Computed values

C<sub>7</sub>H<sub>7</sub>ClN<sub>2</sub>O in P-1 was studied in rVV10, where its bulk modulus equals 16 GPa.